crystal	symmetry	system	functional	remark	result
a-InGaZnO4 obtained at a quenching rate of 270 K ps⁻¹	-	O atom (bonded to 3 In and 1 Ga; 2.98 Å from the defect) at an O vacancy holding two H (charge 0; as two H on metals; the missing O was bonded to 2 In, 1 Ga and 1 Zn; nearest metals Ga at 1.8 Å, In at 2.2 Å, In at 2.3 Å, Zn at 2.3 Å and In at 3.6 Å)	LAK on r²SCAN geometries	such values missed their lab check; a learned potential made the glass	quadrupole coupling C_Q of ¹⁷O -1.74 MHz
single molybdenum adatom on a suspended hexagonal SiO2 bilayer without defects	-	at the first-order saddle point of the penetration path	r²SCAN+rVV10	-	distance from the sheet's mid-plane 2.30 Å; Bader charge of Mo 0.36 e; Hirshfeld moment of Mo 4.84 μB; net spin moment 6 μB; shortest Mo-O distance 2.74 Å; shortest Mo-Si distance 3.15 Å
diamond cubic Si	Fd-3m	S on Si's site, charge +1, 1 unpaired electron	HSE06 hybrid DFT	from a small supercell, whose images affect the defect strongly	distance from S to Si (the 3 nearest Si) 2.43 Å; stretching force constant between S and Si (the 3 nearest Si) 0.5 eV/Å²; distance from S to Si (the 4th nearest Si) 2.44 Å; stretching force constant between S and Si (the 4th nearest Si) 1.9 eV/Å²
dissociation step *CHOH → *CH + *OH on the (0001) facet of Ti5Si3 terminated by both Si and Ti	-	-	r²SCAN+rVV10//rev-vdW-DF2	the same calculation in rev-vdW-DF2 missed its lab check; run without spin, with rev-vdW-DF2's change with spin added; the program warned about an electronic state	activation barrier from the adsorbed reactant 0.13 eV
the aqueous cleavage of the Si-O bond of Si(CH3)2(OH)-OSiH3 (a cluster model of a low-k organosilicate) by HF	-	3 further explicit waters, etchant at 1 mol/L, associative path	ωB97M-V/C-PCM//B3LYP-D4	this method missed its lab check; in ωB97M-V/SMD it lies below a neighboring minimum, so is no barrier from that side	Gibbs energy of the second transition state relative to the separated reactants (H transfer, 25 °C) 76.7 kJ/mol; Gibbs energy of the third transition state relative to the separated reactants (Si-O breaks and H transfer, 25 °C) 77.5 kJ/mol
α-Al2O3 (0001) (hydroxylated, bridging OH: 15.3 nm⁻²)	-	O atom (in a molecule with no bond to the surface; bonded to C; accepting 2 H bonds from O) of intact adsorbed acetic acid, adsorbed at a surface density of 0.73 × 10¹⁴ per cm²	r²SCAN ΔSCF on r²SCAN+rVV10 geometries	not checked against measurements	core-level O 1s binding-energy shift (relative to O bonded to C in gaseous AcOH) -1.55 eV; initial-state part of the O 1s shift (relative to O bonded to C in gaseous AcOH) -0.38 eV; final-state (screening) part of the O 1s shift (relative to O bonded to C in gaseous AcOH) -1.17 eV
S in place of one Si atom 2.7 Å below the Si-terminated IrSi(011) surface	-	axes b < a < c	rev-vdW-DF2	this method missed its lab check on pure metals	substitution energy (S taken from gaseous H2S minus H2, Si returned to solid Si) 1.93 eV
amorphous indium gallium zinc oxide with an atomic ratio of In:Ga:Zn = 1:2:1	-	Zn atom (bonded to 4 O; 2.58 Å from the defect) at an O vacancy holding two H (charge +2; as one H on metal and a hydroxyl; the missing O was bonded to 2 In, 1 Ga and 1 Zn; nearest metals Zn at 2.0 Å, Ga at 2.1 Å, In at 2.5 Å, In at 2.9 Å and Ga at 3.2 Å)	LAK on r²SCAN geometries	such values missed their lab check; a learned potential made the glass	quadrupole coupling C_Q of ⁶⁷Zn -22.3 MHz
Ga vacancy near the interface of amorphous HfO2 on amorphous InGa3Zn2O8	-	3.0 Å from interface 1 on the amorphous InGa3Zn2O8 side	TASK	one site in one model; a metastable level in HSE06; the glass itself may hold the carrier; the defect moves or rebonds away from this site; includes a wider rearrangement of the stack; the same calculation in HSE06 missed its lab check	transition level above valence band of amorphous InGa3Zn2O8 (+2/+1) 0.32 eV
θ-TaN	P-6m2, #187	Sb atom occupying a Ta lattice site (SbTa)	RPBE	not checked against measurements	relaxation volume 5.4 Å³; slope of the formation energy with tensile biaxial strain in the (001) plane -96 meV/%; slope of the formation energy with tensile strain under uniaxial stress along [100] -34 meV/%
gaseous tris(acetylacetonato)aluminium (Al(acac)3)	-	Al atom (bonded to 6 O), molecule in vacuo	PBEsol ΔSCF on r²SCAN+rVV10 geometries	its lab check passed, but lacked some of these elements	core-level Al 2p3/2 binding-energy shift (relative to Al bonded to 3 Cl in gaseous AlCl3) -3.45 eV
O-site vacancy in amorphous quaternary In–Ga–Zn–O, In:Ga:Zn = 2:3:1	-	structure 6, 174 atoms per cell	HSE06 hybrid DFT	a learned potential made the glass; not checked against measurements; the RPA puts such levels lower in energy	transition level below conduction band (+2/0, between each charge's most stable site) -0.16 eV
Si52N56H16 model of Si-rich a-SiN:H with 13% hydrogen content	-	reaction Si-N + H2 → Si-H + H-N of one molecule with one Si-N bond, at a typical 1.71 Å bond making Si–N–Si angles of 105° and 117°, target Si bonded to 4 N, leaving N to 3 Si	rev-vdW-DF2 on r²SCAN+rVV10 geometries	barely checked against measurements; the glass is a bond-switching model; other bonds change too; probably about 0.2 eV too low, to judge by coupled cluster on molecules; the attacked bond doesn't fully break	transition-state energy (relative to the free gas and the empty glass) 2.27 eV; activation barrier (from the molecule's lowest state beside the bond) 2.34 eV
third transition state in the aqueous cleavage of the Si-C bond of Si(OSiH3)3-CH3 (a cluster model of a low-k organosilicate) by NH2O⁻	-	3 further explicit waters, etchant at 1 mol/L, associative path; at this point: Si-C breaks and H transfer	B3LYP-D4/C-PCM	-	Si-C distance (bond to the leaving group) 2.446 Å; magnitude of the imaginary frequency 812 cm-1
interstitial H in a stack of amorphous HfO2 and amorphous SiO2 between TiN(001) electrodes with 1.7 more O per nm²	-	3.2 Å inside the electrode from interface 1 (with the amorphous HfO2), 8.6×10¹³ per cm²	HSE06 hybrid DFT	one site in one model	Bader charge of the H atom -0.39 e
free-standing (112) slab of tetragonal (P42/nmc) Hf0.5Zr0.5O2 with 8 cation layers	-	orientation given in the axes of a 3.6 × 3.6 × 5.2 Å cell, Hf planes alternating with Zr planes, both faces clean	PBEsol on r²SCAN+rVV10 geometries	not checked against measurements	energy of the crystal that it was cut from relative to the bulk monoclinic (P21/c) phase 106.6 meV per cation
AlN (wurtzite), Zn content 8.33% and Ti content 8.33% of cation sites	-	(0001) epitaxial film, +3% biaxial strain, alloy modeled by one Al40Zn4Ti4N48 SQS	r2SCAN meta-GGA	the same calculation in r2SCAN+rVV10 missed its lab check	electromechanical coupling kt² 17.8 %
amorphous In-Ga-Zn oxide (In:Ga:Zn = 1:3:2)	-	Ga atom (bonded to 4 O; 2.64 Å from the defect) at interstitial H (charge -1; as a hydroxyl; nearest metals Ga at 2.5 Å, Zn at 2.5 Å, Ga at 2.6 Å, In at 3.0 Å and Zn at 3.4 Å)	LAK on r²SCAN geometries	such values missed their lab check; a learned potential made the glass; metals trap two of the electrons, and in HSE06 such forms are almost never as stable as charge +1; the sign means little, as η is near 1	quadrupole coupling C_Q of ⁷¹Ga -10.0 MHz
one fluorine atom on free-standing single-layer hexagonal BN containing a single boron vacancy	-	-	transition-state theory on r²SCAN+rVV10	not checked against measurements; only between two bound sites, not for getting free; leaving the opening costs more; rough, by a factor of ten or more; no tunnelling	log10 of the rate of crossing the barrier through the sheet in s⁻¹ (from where it lands, 25 °C) -3.2; log10 of the prefactor for crossing the barrier through the sheet in s⁻¹ (from where it lands, 25 °C) 12.5; log10 of the rate of crossing the barrier through the sheet in s⁻¹ (from where it lands, 400 °C) 5.6; log10 of the prefactor for crossing the barrier through the sheet in s⁻¹ (from where it lands, 400 °C) 12.5
SiCl2F2_ads → SiClF2_ads + Cl_ads on silicon-terminated tetragonal WSi2(112)	-	-	RPBE//rev-vdW-DF2	not checked against measurements	reaction energy (each species adsorbed separately) -1.29 eV
clean Mo(110)	-	C atom (bonded to 3 H and C; one of 3 alike) of intact adsorbed AlEt3, adsorbed at a surface density of 0.89 × 10¹⁴ per cm²	RPBE ΔSCF on r²SCAN+rVV10 geometries	its lab check passed, but had no case like this; at best metastable, as a reacted form is lower	core-level C 1s binding energy (from the Fermi level, calibrated to one measured line) 284.61 eV
amorphous indium gallium zinc oxide with an atomic ratio of In:Ga:Zn = 1:4:1	-	O atom (bonded to 1 In, 2 Ga and 1 Zn; 3.95 Å from the defect) at interstitial H (charge +1; as a hydroxyl; nearest metals In at 2.5 Å, In at 2.7 Å, Ga at 3.0 Å, In at 3.2 Å and In at 3.3 Å)	r2SCAN meta-GGA	such values missed their lab check; a learned potential made the glass	quadrupole coupling C_Q of ¹⁷O 2.29 MHz; field-gradient asymmetry η 0.26
polar orthorhombic (Pca21) ZrO2 with Ga on 3.12% of the cation sites and Nb on 3.12% of the cation sites	-	zero stress, one Zr30GaNbO64 SQS supercell, best unconstrained minimum-energy path found for switching 32 f.u.	r2SCAN meta-GGA	not checked against measurements	switching barrier 19.8 meV per formula unit
single Y atom on suspended single-layer 1H-WS2 with one V_S in the top face	-	-	HSE06+rVV10 on r²SCAN+rVV10 geometries	not checked against measurements	barrier to pass through the sheet from where it lands (from above) 7.85 eV; barrier to pass through the sheet from where it lands (from below) 4.83 eV
YAg	Pm-3m, #221	structure optimized with r2SCAN	HSE06 + Boltzmann transport with a constant mean free path	not checked against measurements	transverse orbital magnetoresistance Δρ/ρ (averaged over three axes, with field times mean free path at 100 T nm) 0.64 %; transverse orbital magnetoresistance Δρ/ρ (averaged over three axes, with field times mean free path at 1000 T nm) 20 %; longitudinal orbital magnetoresistance Δρ/ρ (averaged over three axes, with field times mean free path at 100 T nm) 0.22 %; longitudinal orbital magnetoresistance Δρ/ρ (averaged over three axes, with field times mean free path at 1000 T nm) 4.2 %
atomic H adsorbed on hydroxylated monoclinic HfO2(-111), with 2.3 terminal OH and 2.3 bridging OH per nm²	-	adsorbate surface density 0.76 × 10¹⁸ m⁻²	r²SCAN+rVV10	a bond of the surface opens	deformation energy of the surface 1.38 eV; interaction energy of the deformed adsorbate and surface -2.18 eV; nonlocal dispersion term of the adsorption energy -0.06 eV; zero-point energy change on adsorption 0.31 eV; highest harmonic wavenumber of the adsorbate 3670 cm-1
amorphous Ga-Zn mixed oxide with a molar Ga-to-Zn ratio of 1:2	-	Zn atom (bonded to 4 O; 2.97 Å from the defect) at an O vacancy (charge +2; the missing O was bonded to 4 Zn; nearest metals Zn at 2.2 Å, Zn at 2.6 Å, Zn at 3.0 Å, Ga at 3.1 Å and Zn at 3.2 Å)	HSE06 on r²SCAN geometries	such values missed their lab check; a learned potential made the glass	quadrupole coupling C_Q of ⁶⁷Zn 38.7 MHz
AlN	-	O atom occupying a N lattice site (ON), -1 charge state, O relaxed off-center, excluding scattering by free carriers, orientationally averaged	HSE06 (partly with r²SCAN force constants) + T-matrix and Boltzmann transport	the same calculation in r2SCAN missed its lab check on dopants that give free carriers; the defect's scattering is probably a little low	threshold defect concentration (lowering the lattice thermal conductivity at 300 K by 10%) 2.7e+18 cm⁻³; threshold defect concentration (lowering the lattice thermal conductivity at 300 K by 50%) 4.3e+19 cm⁻³
missing oxygen atom near the interface of o-Hf0.5Zr0.5O2(100) on a-Al2O3	-	0.0 Å into the amorphous Al2O3 from interface 1, total charge 0, reaction: among the atoms of the O vacancy + H2, a step that breaks Al-H and Al-H and forms Zr-H and Hf-H	HISS	one path at one site in one model; a more direct path may be much lower; a higher saddle may be missing; more than one step, with one saddle converged; not checked against measurements	forward barrier 1.13 eV
GaN	-	In atom occupying a Ga lattice site (InGa), uncharged defects at 1E20/cm3, mean over crystal directions	HSE06 (partly with r²SCAN force constants) + T-matrix and Boltzmann transport	the same calculation in r2SCAN missed its lab check	lattice thermal conductivity at 300 K (with only the defect's mass change) 173 W/(m K); lattice thermal conductivity at 300 K (with only the defect's force-constant change) 201 W/(m K)
second intermediate in the aqueous cleavage of the B-O bond of BF2-OSi(OH)3 (a cluster model of borosilicate glass) by F⁻	-	3 further explicit waters, etchant at 1 mol/L, associative path; at this point: adduct	ωB97M-V/SMD//B3LYP-D4	-	B-O Wiberg bond order (bond to the leaving group) 0.56; intrinsic atomic orbital charge on the central B 1.02 e; intrinsic atomic orbital charge on the leaving O -0.78 e
bond scission of adsorbed CF3C(O)O that gives CF3CO* and O* on ruthenium (0001)	-	-	r²SCAN+rVV10//rev-vdW-DF2	not checked against measurements	reaction energy (each species adsorbed separately) -0.51 eV